DFT results

MACE-MPA-0 (machine-learned potential) predicts that Sc2YS3 (P-3m1, no. 164) (ε_[11-20] = -2%, uniaxial) has a strain energy of 2.559 meV atom⁻¹ and a longitudinal stress in uniaxial tension (+) or compression (−) of -2.223 GPa.